First-principles data

[r2SCAN shifted to the HSE06 gap + SOC] Li3BiBr6 [C2]: refractive index at 589 nm (nearly perpendicular to the ab plane) = 2.22, refractive index at 589 nm (at 6° from a) = 2.26, refractive index at 589 nm (along b) = 2.28
[r2SCAN+rVV10] TlCoPaSe3 [Cmcm]: calculated band gap with spin-orbit coupling = 0.00 eV
[r2SCAN meta-GGA] CaBiCuS3 [P2_1/m]: formation energy = -1.00 eV/atom
[r2SCAN meta-GGA] HfTa5Nb4 [P4/mmm] (remark: metallic, and in good metals electrons carry most of the heat): bulk over shear modulus = 3.53, longitudinal sound speed = 4.31 km/s, transverse sound speed = 1.95 km/s, mean sound speed = 2.20 km/s, Debye temperature = 248 K, minimum lattice thermal conductivity = 0.65 W/(m K)
[r2SCAN meta-GGA] ordered Hf0.5Zr0.5Ag2 [P4/mmm]: quadrupole coupling size (Zr) = 17.6 MHz, highest NQR line (Zr) = 5.27 MHz
[r2SCAN meta-GGA] RbLaPtO3 [C2/m]: nearest neighbours (Pt–O) = 2.01 Å, nearest neighbours (La–O) = 2.39 Å, nearest neighbours (Rb–O) = 2.82 Å
[r2SCAN meta-GGA] Ca5LaIn3 [P6_3/mcm]: formation energy = -0.44 eV/atom
[r2SCAN meta-GGA] BaCu2Ga2 [C2/c]: mean Bader basin volume (Ba) = 28.6 Å³, mean Bader basin volume (Cu) = 19.0 Å³, mean Bader basin volume (Ga) = 20.8 Å³